Relaxed structures from a DFT study of C on O's site next to Y on Hf's site in HfZrO4 (Pc); polar orthorhombic phase, Hf and Zr in alternate (001) planes, on the O site with 2 Hf and 2 Zr at a mean 2.19 Å

They can include metastable forms, forms that only their symmetry keeps from distorting, and reference structures, such as a clean host or a free molecule. Many lattices were held, and may come from another functional. Learned potentials proposed many of the starting structures, and made any amorphous part.

A supercell with the defect (1 C, 23 Hf, 95 O, 1 Y and 24 Zr atoms, net moment 1 μB), relaxed in HSE06:
144
Lattice="-5.2731 -10.1022 5.0861 -5.25 5.0511 -10.1482 5.2808 -5.0511 -10.1641" pbc="T T T"
Zr -0.123 -1.161 -17.766
O -1.361 -4.85 -16.588
O -1.371 0.185 -16.487
O -0.672 -2.182 -15.953
Hf -2.427 -6.228 -15.28
Hf 0.22 -3.869 -15.259
Hf -2.415 -1.197 -15.232
O -3.816 -5.296 -13.987
O -1.201 -4.847 -14.016
O -1.158 0.177 -13.962
O -3.745 -0.196 -13.938
O -4.478 -2.967 -13.518
O -4.568 -7.945 -13.404
O -1.946 -7.194 -13.443
O 0.718 -2.875 -13.434
O -1.909 -2.193 -13.425
Zr -2.779 -8.892 -12.696
Zr -5.401 -6.238 -12.684
Zr -0.184 -6.167 -12.689
Zr -2.763 -3.912 -12.727
Zr 2.484 -3.865 -12.687
Zr -0.136 -1.201 -12.694
Zr -2.736 1.184 -12.686
O -4.011 -10.28 -11.411
O -1.383 -9.911 -11.42
O -4.019 -5.218 -11.411
O 1.225 -5.236 -11.409
O -1.406 -4.852 -11.395
O 3.865 -4.859 -11.407
O -3.968 -0.139 -11.36
O -1.374 0.184 -11.399
O -3.424 -2.767 -10.994
O -3.343 -7.895 -10.876
O -5.98 -7.244 -10.866
O -0.715 -7.246 -10.891
O 1.917 -2.879 -10.855
O -0.728 -2.216 -10.854
O -3.298 2.231 -10.873
O -5.958 -2.115 -10.717
Hf -2.432 -11.271 -10.153
Hf -5.065 -8.925 -10.147
Hf 0.177 -8.92 -10.128
Hf -2.434 -6.237 -10.128
Hf 2.825 -6.208 -10.141
Hf -5.053 -3.881 -10.11
Hf 0.193 -3.882 -10.118
Hf -2.419 -1.176 -10.136
Hf -4.978 1.261 -10.134
O -6.476 0.194 -9.112
O -3.819 -10.284 -8.895
O -1.186 -9.938 -8.899
O -3.807 -5.204 -8.895
O 1.451 -5.228 -8.875
O -6.456 -4.856 -8.872
O 4.068 -4.862 -8.889
O -3.808 -0.163 -8.872
O -1.182 0.176 -8.867
O -1.188 -4.879 -8.843
O -1.932 -12.282 -8.35
O -4.551 -7.909 -8.373
O 0.709 -7.92 -8.352
O -1.919 -7.241 -8.358
O -7.181 -7.222 -8.345
O 3.364 -7.22 -8.349
O -4.532 -2.858 -8.332
O 0.709 -2.879 -8.326
O -1.927 -2.19 -8.33
O -7.233 -2.141 -8.32
O -4.527 2.186 -8.343
Zr 2.478 -8.899 -7.652
Zr -5.411 -1.157 -7.677
Zr -0.164 -11.304 -7.616
Zr -2.79 -8.925 -7.603
Zr -5.407 -6.241 -7.597
Zr -8.066 -3.872 -7.599
Zr 2.484 -3.87 -7.593
Zr -0.149 -1.202 -7.586
Zr -2.748 1.181 -7.596
Zr -0.153 -6.245 -7.547
Zr -2.755 -3.884 -7.533
O 1.248 -10.311 -6.367
O -1.406 -9.963 -6.351
O -4.098 -5.165 -6.373
O -4.04 -10.357 -6.333
O 1.263 -5.254 -6.305
O -9.313 -5.223 -6.324
O -6.695 -4.862 -6.332
O -4.032 -0.188 -6.347
O -1.395 0.183 -6.323
O -1.327 -4.809 -6.224
O -3.392 -8.018 -5.859
O -0.668 -7.331 -5.854
O -5.996 -2.175 -5.859
O -0.724 -12.31 -5.793
O 1.958 -7.938 -5.831
O -5.969 -7.231 -5.784
O -8.621 -2.865 -5.777
O 1.907 -2.868 -5.764
O -3.331 2.194 -5.798
O -3.345 -2.857 -5.738
O -0.706 -2.178 -5.732
Hf 0.174 -13.979 -5.07
Hf -2.46 -11.291 -5.068
Hf 0.193 -8.982 -5.126
Hf -5.065 -8.942 -5.078
Hf -7.706 -6.195 -5.056
Hf -5.138 -3.861 -5.111
Hf -2.454 -1.166 -5.055
Hf 0.213 -3.884 -5.011
Y -2.49 -6.287 -4.932
O -3.844 -10.293 -3.811
O -1.197 -9.942 -3.826
O -9.113 -5.239 -3.799
O -4.005 -5.138 -3.763
O -6.525 -4.829 -3.813
O -3.847 -0.145 -3.818
O -1.203 0.213 -3.803
O -4.486 -7.867 -3.308
O -7.17 -7.225 -3.264
C -1.186 -4.765 -3.262
O -4.663 -2.755 -3.334
O -1.942 -12.276 -3.246
O 0.718 -2.861 -3.232
O -1.992 -2.062 -3.205
O -1.791 -7.306 -3.047
Zr -3.014 -3.717 -2.567
Zr -2.779 -8.95 -2.521
Zr -5.437 -6.209 -2.539
Zr -0.173 -1.174 -2.528
Zr 0.066 -6.434 -2.414
O -1.256 -4.751 -1.83
O -4.037 -10.303 -1.249
O -1.385 -9.9 -1.241
O -4.006 -5.233 -1.228
O -3.352 -7.959 -0.674
O -5.973 -7.249 -0.714
O -3.362 -2.853 -0.656
O -0.717 -2.18 -0.695
Hf -2.446 -11.277 0.014
Hf -5.102 -8.943 0.016
Hf -2.52 -6.292 0.03
O -3.844 -10.288 1.272
O -3.856 -5.245 1.274
O -4.576 -7.933 1.812
